Computed values

At the PBE0 level, monoclinic BeCuInSe3 (Cm) (using the BeCuGaSe3 cell parameters) shows a calculated smallest direct gap of 2.349 eV. According to GGA-PBEsol, monoclinic AlB3SbAs3 (Pm) has a calculated smallest direct gap of 0.419 eV.